{"compound": "BeGe2La", "space_group": "Cmcm, orthorhombic", "method": "r2SCAN", "ε_2 at 0.5 eV excluding the intraband (Drude) term": 59, "ε_2 at 0.75 eV excluding the intraband (Drude) term": 44, "ε_2 at 1 eV excluding the intraband (Drude) term": 31, "ε_2 at 1.25 eV excluding the intraband (Drude) term": 21, "ε_2 at 1.5 eV excluding the intraband (Drude) term": 18, "ε_2 at 2 eV excluding the intraband (Drude) term": 20}
{"compound": "Ge2InNi3", "space_group": "P6/mmm, hexagonal", "method": "r2SCAN", "ε_2 at 0.5 eV excluding the intraband (Drude) term": 42, "ε_2 at 0.75 eV excluding the intraband (Drude) term": 42, "ε_2 at 1 eV excluding the intraband (Drude) term": 33, "ε_2 at 1.25 eV excluding the intraband (Drude) term": 30, "ε_2 at 1.5 eV excluding the intraband (Drude) term": 29, "ε_2 at 2 eV excluding the intraband (Drude) term": 15}